First-principles data

copper (111)/4H silicon carbide (10-10) interface / r2SCAN+rVV10 / shortest nearest-neighbour distance across the interface: 2.06 Å / interface dipole potential step ΔV: -0.273 eV
tantalum diantimonide (001)/magnesium germanium nitride (010) interface / r2SCAN+rVV10 / shortest nearest-neighbour distance across the interface: 1.94 Å / interface dipole potential step ΔV: -0.219 eV
cubic carbon (110)/ScPdSb (110) interface / r2SCAN+rVV10 / shortest nearest-neighbour distance across the interface: 2.20 Å
tin tungstate (010)/cubic carbon (110) interface / r2SCAN+rVV10 / shortest nearest-neighbour distance across the interface: 2.26 Å
indium (101)/thorium diselenide (001) interface / r2SCAN+rVV10 / shortest nearest-neighbour distance across the interface: 2.77 Å / interface dipole potential step ΔV: -0.177 eV
magnesium (10-11)/cubic lanthanum oxide (110) interface / r2SCAN+rVV10 / shortest nearest-neighbour distance across the interface: 1.95 Å / interface dipole potential step ΔV: 2.40 eV
platinum (111)/NaTlO2 (10-14) interface / r2SCAN+rVV10 / shortest nearest-neighbour distance across the interface: 2.09 Å / interface dipole potential step ΔV: 1.90 eV
molybdenum monocarbide (10-11)/rhombohedral molybdenum disulfide (0001) interface / r2SCAN+rVV10 / shortest nearest-neighbour distance across the interface: 2.45 Å / interface dipole potential step ΔV: -0.750 eV
antimony (0001)/lanthanum zirconate (110) interface / r2SCAN+rVV10 / shortest nearest-neighbour distance across the interface: 3.18 Å / interface dipole potential step ΔV: 0.144 eV
silica (101) [I-42d]/cubic carbon (111) interface / r2SCAN+rVV10 / shortest nearest-neighbour distance across the interface: 1.41 Å
YZn (100)/Ba2OTe (001) interface / r2SCAN+rVV10 / shortest nearest-neighbour distance across the interface: 2.80 Å / interface dipole potential step ΔV: 1.75 eV
iron platinum (100)/tetragonal hafnium oxide (001) interface / r2SCAN+rVV10 / shortest nearest-neighbour distance across the interface: 1.98 Å / interface dipole potential step ΔV: -0.587 eV
titanium aluminide (101)/hexagonal boron nitride (0001) interface / r2SCAN+rVV10 / shortest nearest-neighbour distance across the interface: 3.82 Å / interface dipole potential step ΔV: 0.438 eV
titanium nitride (100)/CsS (010) interface / r2SCAN+rVV10 / shortest nearest-neighbour distance across the interface: 2.57 Å / interface dipole potential step ΔV: 0.521 eV
vanadium nitride (100)/SrMg2Sb2 (0001) interface / r2SCAN+rVV10 / shortest nearest-neighbour distance across the interface: 2.16 Å / interface dipole potential step ΔV: 0.146 eV
Fm-3m VH2(110) on R-3c Ba3W2O9(01-12) / r2SCAN+rVV10 / shortest nearest-neighbour distance across the interface: 1.91 Å / interface dipole potential step ΔV: 0.999 eV
nickel nitride (0001)/hexaindium heptasulfide (001) interface / r2SCAN+rVV10 / shortest nearest-neighbour distance across the interface: 2.09 Å / interface dipole potential step ΔV: 0.629 eV
Fd-3m TiW(110) [bcc (110)] on Pbca ZnAs(010) / r2SCAN+rVV10 / shortest nearest-neighbour distance across the interface: 2.51 Å / interface dipole potential step ΔV: 0.120 eV
cobalt monosilicide (100)/calcium metaborate (101) interface / r2SCAN+rVV10 / shortest nearest-neighbour distance across the interface: 1.77 Å / interface dipole potential step ΔV: 1.06 eV
cubic zinc sulfide (100)/copper niobium sulfide (100) interface, fit 2 / r2SCAN+rVV10 / shortest nearest-neighbour distance across the interface: 2.26 Å
Ti5Si4 (100)/InGaO3 (10-10) interface / r2SCAN+rVV10 / shortest nearest-neighbour distance across the interface: 1.88 Å / interface dipole potential step ΔV: -0.398 eV
strontium telluride (100)/silver oxide (100) interface / r2SCAN+rVV10 / shortest nearest-neighbour distance across the interface: 2.40 Å / interface dipole potential step ΔV: -0.0226 eV
R-3m MoB2(01-12) on F-43m AlSb(110) / r2SCAN+rVV10 / shortest nearest-neighbour distance across the interface: 2.18 Å / interface dipole potential step ΔV: -0.644 eV
tantalum nitride (10-10) [P-6m2]/Ba3In2O6 (001) interface / r2SCAN+rVV10 / shortest nearest-neighbour distance across the interface: 1.99 Å / interface dipole potential step ΔV: 2.85 eV
aluminum phosphide (100)/PZT 50/50 (100) [perovskite (110)] interface / r2SCAN+rVV10 / shortest nearest-neighbour distance across the interface: 1.70 Å
PtSn2 (110)/strontium hafnate (001) interface / r2SCAN+rVV10 / shortest nearest-neighbour distance across the interface: 2.11 Å / interface dipole potential step ΔV: 1.19 eV
vanadium nitride (100)/barium calcium tungstate (001) interface / r2SCAN+rVV10 / shortest nearest-neighbour distance across the interface: 2.01 Å / interface dipole potential step ΔV: 0.637 eV
Fd-3m Bi2Ir2O7(100) on I222 Ag2BaSnSe4(001) / r2SCAN+rVV10 / shortest nearest-neighbour distance across the interface: 2.24 Å / interface dipole potential step ΔV: -0.428 eV
TiW (111) [bcc (111)]/Sr3P2O8 (0001) interface / r2SCAN+rVV10 / shortest nearest-neighbour distance across the interface: 2.16 Å / interface dipole potential step ΔV: 2.98 eV
β-W (110)/cubic strontium zirconate (110) interface / r2SCAN+rVV10 / shortest nearest-neighbour distance across the interface: 1.89 Å / interface dipole potential step ΔV: 1.40 eV
Mn2Au (001)/barium triselenide (001) interface / r2SCAN+rVV10 / shortest nearest-neighbour distance across the interface: 2.44 Å / interface dipole potential step ΔV: -1.31 eV
indium (001)/Zr3GeO8 (001) interface / r2SCAN+rVV10 / shortest nearest-neighbour distance across the interface: 2.45 Å / interface dipole potential step ΔV: -0.231 eV